Simulation summary

formula & space group & case & method & remark & mean energy to give off all its H2 by the RPA [eV per molecule] \\
\hline
Rb$_2$LiMnH$_6$ & No. 164 & - & the RPA on a reaction (on r2SCAN's orbitals) & - & 0.81 \\
K$_2$Mg$_3$H$_8$ & No. 65 & reaction: emptying_H2 & the RPA on a reaction (on r2SCAN's orbitals, with some energies from r2SCAN) & from its rivals & 1.14 \\
LiYRuH6 & F-43m & - & the RPA on a reaction (on r2SCAN's orbitals) & - & 1.43 \\
LiMnIrH6 & F-43m & - & the RPA on a reaction (on r2SCAN's orbitals) & - & 0.53 \\
Cs$_2$MgH$_4$ & No. 139 & - & the RPA on a reaction (on r2SCAN's orbitals, with some energies from r2SCAN) & from its rivals & 1.23 \\